First-principles data

| Formula | Case | Method | Remark | Normalized projection of the CBM onto N atoms |
|---|---|---|---|---|
| rock-salt MgO with 2 B on Mg sites and 2 N on O sites in a 16-formula-unit supercell | lowest arrangement found, stress-free, space group Cc | r2SCAN+rVV10 | not checked against measurements; the rock-salt cell is probably only metastable | 0.11 |